{"compound": "orthorhombic Cr1 Cu1 In1 S4", "space_group": "Imma, #74", "system": "Ag_Cu, 1 in 4", "method": "TM", "remark": "doubtful: it includes the strain energy of another functional's geometry", "ΔE_sub [eV]": 0.49}
{"compound": "Ta2W3TiC6", "space_group": "P4mm", "system": "Si substituting for C (next to 4 Ta and 2 W), 1 in 24", "method": "PET-MAD-S 1.6 (machine-learned potential)", "ΔE_sub [eV]": 3.86}
{"compound": "monoclinic ordered In0.6Ga0.4Te", "space_group": "C2/m, #12", "system": "Fe_Ga, 1 in 6", "method": "PBEsol", "ΔE_sub [eV]": 0.86}
{"compound": "NbIr3", "space_group": "Pm-3m", "system": "Zn substituting for Nb, 1 in 8", "method": "r2SCAN+D3(BJ)", "remark": "doubtful", "ΔE_sub [eV]": 2.29}
{"compound": "orthorhombic Ag2 S3 Si1", "space_group": "Cmc21, #36", "system": "Fe_Si, 1 in 6", "method": "PET-OMat-S (machine-learned potential)", "ΔE_sub [eV]": 1.47}
{"compound": "rhombohedral N1 O1 Y2", "space_group": "R-3m, #166", "system": "C_N, 1 in 7", "method": "MS-PBEl", "remark": "doubtful: it includes the strain energy of another functional's geometry", "ΔE_sub [eV]": 1.86}
{"compound": "β-Ti3Au", "space_group": "Pm-3n", "system": "Nb substituting for Au, 1 in 8", "method": "r2SCAN", "ΔE_sub [eV]": 2.29}
{"compound": "hexagonal Ir3 O12 Sr5", "space_group": "P-62m, #189", "system": "Mo_Ir, 1 in 6", "method": "r2SCAN+D3(BJ)", "remark": "doubtful: the cells may be in different spin or electronic states, so their differences needn't come from the stated change", "ΔE_sub [eV]": -5.10}